When Sr3CuFe2O6 in P4/mmm, #123 (+2.25% [100] uniaxial strain) is calculated with MACE-MPA-0 (machine-learned potential), the strain energy Es is 3.008 meV atom⁻¹ and the σ (uniaxial, tension positive) is 2.968 GPa.
We ran WC on 4H-silicon carbide ((0001) plane strained biaxially by +2.4%, remaining dimensions unchanged) and found that its strain energy Es is 20.28 meV atom⁻¹ and its average in-plane stress (σxx + σyy)/2 (tensile > 0) is 13.20 GPa.
We ran vdW-DF-C09 on hexagonal gallium(II) sulfide (+2% equibiaxial strain in (0001)) and found that its strain energy Es is 6.892 meV atom⁻¹ and its average in-plane stress (σxx + σyy)/2 (tensile > 0) is 2.406 GPa.
When Si2GeSn in Cm (+0.5% biaxial strain in the (001) plane) is calculated with GFN1-xTB (tight binding), the strain energy Es is 0.479 meV atom⁻¹ and the average in-plane stress (σxx + σyy)/2 (tensile > 0) is 0.680 GPa.
When SnTiS2Se2 in P3m1, #156 (+1% equibiaxial strain in (0001)) is calculated with r2SCAN+rVV10, the strain energy Es is 2.182 meV atom⁻¹ and the average in-plane stress (σxx + σyy)/2 (tensile > 0) is 1.508 GPa.
We ran GFN1-xTB (tight binding) on nickel disilicide in Fm-3m, #225 (+2.4% equibiaxial strain in (001)) and found that its strain energy Es is 0.719 meV atom⁻¹ and its average in-plane stress (σxx + σyy)/2 (tensile > 0) is 0.489 GPa.
When YScInN3 in I4mm, #107 (-3% equibiaxial strain in (100)) is calculated with PBE, the strain energy Es is 28.04 meV atom⁻¹ and the average in-plane stress (σxx + σyy)/2 (tensile > 0) is -11.70 GPa.
We ran Tersoff (force field) on ordered Si0.5Ge0.5 in Cm, #8 (-1.6% equibiaxial strain in (010)) and found that its strain energy Es is 6.543 meV atom⁻¹ and its average in-plane stress (σxx + σyy)/2 (tensile > 0) is -3.166 GPa.
When Pt2Ru2GeSi3 in Pm (+3% biaxial strain in the (001) plane) is calculated with r2SCAN, the strain energy Es is 24.71 meV atom⁻¹ and the average in-plane stress (σxx + σyy)/2 (tensile > 0) is 8.755 GPa.
When InGaAl2N4 in Cm, #8 ([001] axis strained by +4.5%, remaining dimensions unchanged) is calculated with PBE, the strain energy Es is 21.45 meV atom⁻¹ and the σ (uniaxial, tension positive) is 12.35 GPa.
We ran EAM (force field) on Mo6PtAl in P-4m2, #115 (+3% [100] uniaxial strain) and found that its strain energy Es is 14.48 meV atom⁻¹ and its σ (uniaxial, tension positive) is 9.484 GPa.
When a sheet of C (+2.25% uniaxial strain in its plane, at right angles to a shortest lattice vector, other dimensions held) is calculated with r2SCAN, the strain energy Es is 13.94 meV atom⁻¹ and the 2D uniaxial stress σ (positive in tension) is 7.865 N/m.